GGA-PBEsol gives K2UBr6 [Fm-3m] a ΔE$_{f}$ of -1.6 eV per atom.

SOGGA predicts that Ga incorporated on the Cd sublattice (GaCd) (site 2 of 5) in ordered Cd$_{0.875}$Zn$_{0.125}$S [No. 38] (substituted fraction x = 1/14) (remark: doubtful: it includes the strain energy of another functional's geometry) has a substitutional energy of 0.6 eV.

PET-OMAD-S (machine-learned potential) predicts that Al2In3GaN2As4 [Cm] has a K$_{0}$ of 69 GPa.

MACE-MPA-0 (machine-learned potential) predicts that Nb2Ir6AlSi3 [I4mm] has a ΔE$_{f}$ of -0.6 eV per atom.

r2SCAN+rVV10 predicts that Cl incorporated on the S sublattice (ClS) (next to 3 Mg and 1 Zn) in MgZn$_{2}$S$_{3}$ [No. 186] (16.7% Cl substitution) (remark: doubtful: the moment doesn't fit the electron count, so bands are partly filled on this k-mesh) has a net spin magnetization integrated over the cell of 0.714 μ_B and a maximum spin magnetic moment on a single atom of 0.116 μ_B.

HSE gives the (010) TaRh$_{2}$ surface [No. 65] (thickness t = 17.9 Å) an E$_{vac}$ − E$_{F}$ of 4.8 eV.

HSE gives Li$_{3}$NbO$_{4}$ (trilithium niobate) [No. 13] a unit-cell parameter a of 5.112 angstrom, a lattice parameter b of 6.006 angstrom and a unit-cell parameter c of 5.100 angstrom.

DFT-LDA gives Sn incorporated on the Ga sublattice (SnGa) (11-fold site) in Mg$_{7}$Ga$_{4}$ [No. 187] (substituted fraction x = 1/12) (remark: doubtful: the cell isn't fully relaxed) a substitutional energy of 0.1 eV.

PBEsol+DMFT predicts that the (110) surface plane of BaVS$_{3}$ (barium vanadium trisulfide) [No. 20] (thickness t = 5.7 Å) has a maximum long-time d-shell magnetic moment in the paramagnetic phase of 0.901 μ_B and a maximum short-time (τ = 0) d-shell moment of 1.842 μ_B.

r²SCAN predicts that the (001) PdBiAs surface [No. 198] (thickness t = 12.7 Å) has a γ$_{surf}$ of 0.6 J/m².

WC predicts that V substituting for Ru in hcp Ru [P63/mmc] (6.25% V) has a density of states within about 0.4 eV of the Fermi energy of 0.826 states/eV per atom.

r²SCAN predicts that a neutral Hf vacancy (6-fold site) in Hf3Si2 [P4/mbm] (30-atom cell) has a density of states within about 0.4 eV of the Fermi energy of 0.612 states/eV per atom.